When a nearest-neighbor W_Hf–Si_Hf pair in monoclinic hafnium oxide [#14] (total spin moment of 1 μB in the +1 charge state and 2 μB in the 0 charge state, with a metastable structure in the 0 charge state) is calculated with DD-r2SCAN (remark: such values missed their lab check), the emission bandwidth at 0 K for electron capture by a center of charge +1 is 0.57 eV.
When the reaction Ta-N + HBr → Ta-Br + H-N of one molecule with one Ta-N bond in amorphous Ta3N5 (at one 2.06 Å bond picked for a low transition state, with the attacked Ta bonded to 6 N, and the leaving N to 3 Ta at angles of 103° and 119° to the bond) is calculated with rev-vdW-DF2 on r2SCAN+rVV10 geometries (remark: the same calculation in r2SCAN+rVV10 missed its lab check on reaction energies; a learned potential made the glass; other bonds change too; the search is unsure in glasses with a metal; the molecule falls apart with no barrier; the attacked bond doesn't fully break), the energy of the product minus that of the free molecule plus the empty glass is -0.03 eV.
We ran HSE06-D3(BJ)//r2SCAN+rVV10 on the ligand transfer F* + Zn(C2H5)2 → C2H5* + ZnF(C2H5), which hands C2H5 to a top Zr atom (originally bonded to 6 F) on (1̄11)-oriented β-ZrF₄ surface (periodic surface cell, 1.80 nm² in area) (remark: not checked against measurements) and found that its adsorption energy of the reactant in the initial state, negative when bound is -0.68 eV, its energy of the adsorbed product state with respect to the separated reactants is -0.36 eV and its ΔE (separated reactants → separated products, most stable surface structure found) is 1.06 eV.
When bond scission in adsorbed CH₃N(CH₂)CHC(CH₂)O yielding CH₃N(CH)CHC(CH₂)O* + H* on the Ni/Si termination of NiSi(010) (Miller indices for b < a < c) is calculated with harmonic transition-state theory on RPBE//rev-vdW-DF2, the 200 °C forward rate constant, log10(k/s⁻¹) is 1.2, the 300 °C forward rate constant, log10(k/s⁻¹) is 3.4, the 400 °C forward rate constant, log10(k/s⁻¹) is 4.9 and the log10 of the site-normalized backward rate constant in s⁻¹ at unit coverages, 300 °C is 4.4.
We ran r²SCAN on interstitial ruthenium diffusion in HfSiO₄ (hafnium silicate) [#141] (path: the lowest for long-range travel along one line, charge +1) (remark: a change of spin could lower the barrier; not checked against measurements) and found that its migration barrier is 1.36 eV and its migration volume (positive if pressure raises the barrier) is 2.1 Å^3.
When Na on Zn's site next to a vacancy of O in wurtzite ZnO [P63mc] (charge 0, spin 1/2, about Cs symmetry, nucleus: O with 4 Zn at 1.94 to 2.00 Å, 1.94 Å from the atom with the most spin, mean of 2 alike) is calculated with HSE06 (remark: this charge is never the stable one), the PAW-sphere p spin population of the atom is 0.017 electrons.
When a Zn atom (bonded to 4 O; 3.69 Å from the defect) at an O vacancy (charge +2; the missing O was bonded to 1 In and 2 Ga; nearest metals Ga at 1.9 Å, Ga at 2.1 Å, In at 2.1 Å, In at 3.3 Å and Ga at 3.5 Å) in amorphous 3:2:1 indium-gallium-zinc oxide is calculated with r²SCAN (remark: such values missed their lab check; a learned potential made the glass; includes a lasting rearrangement of the glass), the nuclear quadrupole coupling constant C_Q of ⁶⁷Zn is 28.3 MHz and the EFG asymmetry parameter η is 0.51.
We ran HSE06 on Cl_O in amorphous In-Ga-Zn-O (In:Ga:Zn = 5:1:3) (O position, pre-defect bond distances (Å): 1.99 (Zn), 2.08 (In), 2.12 (Zn), 2.19 (In), EC − EF = 0, ref. ½Cl₂ and ½O₂) (remark: a learned potential made the glass; not checked against measurements; one site in one model; may include the glass's own relaxation) and found that its E_f (q = +1) is 1.07 eV.
We ran RPBE//rev-vdW-DF2 on the reaction ZrF4* + Si* → ZrF3* + SiF* on Si-terminated ZrSi2(021) (axes c < a < b) (remark: the saddle is only one stage's, and another may be higher; DFT didn't follow the whole path) and found that its activation energy relative to the separately adsorbed reactants is 0.35 eV.
We ran harmonic transition-state theory on rev-vdW-DF2 on the reaction H2O* → OH* + H* on Mo(110) precovered with 1.8 CH2CHCHCH2 per nm² (1.12 nm² cell) (remark: this method missed its lab check on clean surfaces' barriers; the layer has a lower arrangement that the search missed) and found that its 200 °C forward rate constant, log10(k/s⁻¹) is 10.3, its 300 °C forward rate constant, log10(k/s⁻¹) is 10.6, its 400 °C forward rate constant, log10(k/s⁻¹) is 10.9 and its log10 of the site-normalized backward rate constant in s⁻¹ at unit coverages, 300 °C is -2.5.
When a surface Zr atom (bonded to 6 O, and to Br of the adsorbate; 1.6 Å below the adsorbate-free surface's top heavy atom) beside intact adsorbed HBr on monoclinic ZrO₂(1̄11) hydroxylated to 4.5 bridged OH groups/nm² (surface coverage 0.75 nm⁻²) is calculated with PBEsol ΔSCF on r2SCAN+rVV10 geometries (remark: its lab check passed, but had no case like this; at best metastable, as a reacted form is lower; less sure for a transition metal in a compound), the ΔBE(Zr 3d5/2) vs. the substrate peak is -0.20 eV.
When amorphous SiOCN with 11% H and one added Ni atom (for q = -1, averaged over cells with only the lowest-energy site of each counted) is calculated with r²SCAN (remark: the glass is a bond-switching model), the Bader partial charge of nickel is 0.16 e and the total spin moment M_tot is 1 μ_B.
We ran r2SCAN with semicore states on an O atom (bonded to 1 Ga and 2 Zn at 1.82 to 1.97 Å) in amorphous Ga-Zn mixed oxide with a molar Ga-to-Zn ratio of 1:5 (quenched structure 7, no defects) (remark: such values missed their lab check; a learned potential made the glass) and found that its C_Q(¹⁷O) is 3.82 MHz.
When a surface Pt atom (bonded to 3 Pt, and to 2 C and Al of the adsorbate; 1.8 Å above the adsorbate-free surface's top heavy atom) beside the adsorbed product of the step AlMe2* → AlMe* + Me* (earlier: AlMe3 monomer dissociates at its bond to Me) on clean (111) surface of platinum (surface coverage 0.94 nm⁻²) is calculated with PBEsol ΔSCF on r2SCAN+rVV10 geometries (remark: its lab check passed, but had no case like this; one Me had left the Al atom beforehand, which the equation doesn't show; the program warned about the relaxation's electronic state; the product may have lower forms), the Pt 4f7/2 BE (vs. EF, one-point calibration to experiment) is 71.40 eV and the ΔBE(Pt 4f7/2) vs. the substrate peak is 0.34 eV.
We ran r2SCAN+rVV10 on one H2O molecule in TiSi₂O₆ in the amorphous state (lowest-energy site in one cell, centered 2.46 Å from the nearest atom of the pristine glass, shortest contact H–O 2.10 Å) (remark: not checked against measurements; a learned potential made the glass; bonds of the glass change) and found that its solution energy (relative to the free gas, negative if bound) is -1.11 eV and its zero-point correction to the dissolution energy is 0.12 eV.
When one Kr atom in amorphous InGaZnO4 (at one cell's bottleneck, in a ring of 3 Ga, 2 In, 1 Zn and 6 O atoms, centred 0.95 Å from the nearest atom of the undisturbed glass, closest contact Kr to Zn 2.45 Å) is calculated with PBE0-D3(BJ) on r2SCAN+rVV10 geometries (remark: not checked against measurements; a learned potential made the glass; bonds of the glass change; one of the path's saddles is unconfirmed, so the barrier may be too low; a lower path may be missing), the overall permeation barrier along the optimal minimum-energy path (MEP) through the glass, referenced to the isolated gas species is 4.22 eV.